formula & symmetry & system & functional & remark & electron affinity [eV] & observed \\
\hline
TeSe$_5$ (100) & C2, No. 5 & 15.8 Å thick film & rev-vdW-DF2 & - & 5.29 & - \\
OsTe$_2$ (010) & Pnnm, No. 58 & 12.8 Å thick film & HSEsol & - & 4.84 & - \\
Cs2SnBr4I2 & I4/mmm & (100) surface, 11.9 Å film & HSE12 & - & 4.71 & - \\
BaZnTiSe4 & P4/nbm & (100) surface, 4.1 Å film & vdW-DF-cx & - & 3.56 & - \\
Ba$_3$GeO (001) & Pnma, No. 62 & 11.2 Å thick film & r2SCAN & - & 1.56 & - \\
InP (100) & P4$_2$/mnm, No. 136 & 14.3 Å thick film & LDA & - & 4.47 & InP (F-43m): electron affinity 4.3 eV ((100) face, cleaned and annealed surface, UV photoemission) \\
Ba2CoN2 & - & (001) film, about 13 Å thick (on the ordered crystal's own axes), with P for the outermost N & HSE06 & doubtful & 1.01 & - \\
Ba4AsBr5 & Immm & (100) surface, 4.9 Å film & r2SCAN & - & 1.72 & - \\
La$_3$ScO$_6$ (010) & Amm2, No. 38 & 9.3 Å thick film & PBEsol & - & 1.84 & - \\
AuGaBrI$_3$ & P1, No. 1 & 2D form, 2L & TASK & doubtful & 4.05 & - \\
Al$_5$As$_3$Sb$_2$ (010) & Imm2, No. 44 & 10.4 Å thick film & r2SCAN & - & 4.44 & - \\
monoclinic ZrO$_2$ (110) & - & 3.6 Å thick film & HSE06 & - & 2.08 & ZrO2 (phase not stated): electron affinity 2.07 eV \\
K2AgCoH6 & P-3m1 & (11-20) surface, 8.4 Å film & HLE17 & - & 2.87 & - \\
Cs$_2$VCl$_4$Br$_2$ (101) & I4/mmm, No. 139 & 11.9 Å thick film & HSE06 & - & 4.86 & - \\
Hf$_4$SnS$_{10}$ & C2/m, No. 12 & 2D form, 2L & optB88-vdW & - & 5.54 & - \\
Mg$_2$Al$_2$S$_2$Se$_3$ & - & neutral vacancy on the Se sublattice (3-fold site) in a sheet, periodic cell with 36 atoms & HSE06 & - & 4.29 & - \\
Bi2Sb2S3Se3 & - & neutral Se vacancy (next to 3 Bi and 2 Sb) in a sheet, 30-atom cell & HSE06 & - & 4.20 & - \\
rock-salt AgBr (001) & Fm-3m, No. 225 & 14.2 Å thick film & HSE06@PBE & - & 4.28 & AgBr (Fm-3m): electron affinity 3.5 eV (approximate value) \\
Pb$_5$SSe$_3$Te (100) & I4mm, No. 107 & 4.3 Å thick film & r2SCAN & - & 3.19 & - \\
RbNaSe (100) & P4/nmm, No. 129 & 12.0 Å thick film & LAK & - & 1.86 & - \\
ScBr3 & R-3 & sheet, 4 layers & HSE12 & - & 3.54 & - \\
post-perovskite CaSnO$_3$ (110) & - & 9.0 Å thick film & PBEsol & - & 4.13 & - \\
Ga2BN3 & Imm2 & (100) surface, 8.8 Å film & PBEsol & - & 3.46 & - \\
LiCrSe$_2$ (11-20) & R-3m, No. 166 & 11.0 Å thick film & HSE06 & - & 4.69 & - \\